Zn4BeS4Te in R3m, No. 160 was studied in PBEsol+U, where its calculated energy band gap equals 0.5 eV. Within HISS, LuScTe2BrCl in Pmm2 (+1.5% biaxial strain in the (001) plane) is found to have a calculated energy band gap of 1.8 eV. Within r2SCAN, PbHgSe2 in P-4m2, No. 115 ((110) plane strained biaxially by +1%) is found to have a calculated energy band gap of 0.4 eV. AuCuIn4 in P4/mmm (-0.5% biaxial strain in the (110) plane) was studied in HSE06, where its calculated energy band gap equals 0.0 eV. AuPtNb2 in P4/mmm, No. 123 (using the Nb2PtNi cell parameters) was studied in HSE06, where its calculated energy band gap equals 0.0 eV. InLiRb2Br2Cl4 in P-1, No. 2 was studied in HSE06, where its calculated energy band gap equals 4.4 eV. Within r2SCAN, MgZr2C in R-3m is found to have a calculated energy band gap of 0.0 eV. Within HISS, RuIr2MnV2 in I4mm, No. 107 is found to have a calculated energy band gap of 0.0 eV. Within r2SCAN+SOC, ordered In0.5Ga0.5P0.25As0.75 in Pmm2, No. 25 is found to have a calculated energy band gap of 0.4 eV. Within MN15, HgNa2Se2 in I4/mmm, No. 139 ((001) plane strained biaxially by -0.8%) is found to have a calculated energy band gap of 3.2 eV. Within r2SCAN+D4, ordered In0.5Al0.5P0.5Sb0.5 in Pmm2, No. 25 (under an applied pressure of 1.5 GPa) is found to have a calculated energy band gap of 0.7 eV. Within HSE06, PbCoRuO6 in P312, No. 149 (under an applied pressure of 2 GPa) (remark: doubtful) is found to have a calculated energy band gap of 1.1 eV. MoW2GeC4 in P3m1, No. 156 (using the W2MoSiC4 cell parameters) was studied in HSE06, where its calculated energy band gap equals 0.0 eV. NbCo2Si2 in I4/mmm, No. 139 was studied in HISS+SOC, where its calculated energy band gap equals 0.0 eV. LiSiNO in Pmmn, No. 59 (using the LiTiNO cell parameters) was studied in RS-DDH, where its calculated energy band gap equals 4.9 eV. Within SG4, Al10TiW in P312, No. 149 is found to have a calculated energy band gap of 0.0 eV.